First-principles data

[r²SCAN+rVV10 shifted to the HSE06 gap] CsCeCl5 (C2/c, #15): long-wavelength refractive index = 1.84, optical permittivity ε_opt = 3.39, RI at 589 nm = 1.93, birefringence Δn at long wavelengths = 0.144, refractive-index anisotropy at 589 nm = 0.182, Abbe no. = 10
[r²SCAN] K2Zn(SO4)2 (P21/c, #14): number of 3p electrons per potassium atom in filled states = 6.0, K 3p-band center vs. VBM (occupied states) = -10.93 eV, number of 3d electrons per zinc atom in filled states = 10, Zn 3d-band center vs. VBM (occupied states) = -4.04 eV, number of 3p electrons per sulfur atom in filled states = 1.2, S 3p-band center vs. VBM (occupied states) = -5.97 eV
[r²SCAN] Ca3C3Se (Cmmm, #65): hole effective mass along the a axis = 0.59 m₀, hole mass along the b-axis = 0.98 m₀, hole eff. mass (c direction) = 3.6 m₀
[r²SCAN] AgSO3F (P21, #4): number of 2p electrons per fluorine atom in filled states = 5.4, F 2p-band center vs. VBM (occupied states) = -6.20 eV
[HSE] RbNaCa2Cl6 (R3, #146): calculated lowest direct bandgap = 6.73 eV, calculated fundamental gap including spin–orbit effects = 6.67 eV
[r²SCAN+rVV10] C8H13N3O5 (P21, #4): H–O nearest-neighbor distance = 0.98 Å, H–N nearest-neighbor distance = 1.04 Å, C–H nearest-neighbor distance = 1.09 Å, C–O nearest-neighbor distance = 1.22 Å, C–N nearest-neighbor distance = 1.36 Å
[r²SCAN+rVV10] C7H10O4S2 (Cc, #9): energy above the convex hull = 241 meV per atom, atomization energy per atom = 4.47 eV per atom, ρ_calc = 1.60 g/cm³
[r²SCAN+rVV10] Rb4Ag3Cl10 (I4/mmm, #139): Ag 4d contribution to N(E_F) in states per eV per Ag atom = 0.50, Cl 3p contribution to N(E_F) in states per eV per Cl atom = 0.27
[r²SCAN] Ca2Zn3 (Cmcm, #63): width of the hyperbolic region = 0.00 eV, mean imaginary dielectric constant ε₂ due to interband transitions at wavelengths of 800 to 2500 nm = 31
[r²SCAN] Rh4AuGa3 (P4/mmm): Re ε_r at 633 nm wavelength = 1.3, imaginary part of the dielectric function at 633 nm = 22
[r²SCAN] Sc3Pd2PtIn3 (P-62m): Sc 3d contribution to N(E_F) in states per eV per Sc atom = 1.19, Pd 4d contribution to N(E_F) in states per eV per Pd atom = 0.17, Pt 5d contribution to N(E_F) in states per eV per Pt atom = 0.32, In 5s contribution to N(E_F) in states per eV per In atom = 0.023, In 5p contribution to N(E_F) in states per eV per In atom = 0.83
[r²SCAN] Tl2Ag2MnO6 (C2/m, #12): hole mass along the b-axis = 1.4 m₀, effective mass of holes in a direction inclined at 19° to [101] = 2.1 m₀, effective mass of holes in a direction inclined at 14° to [10−1] = 2.9 m₀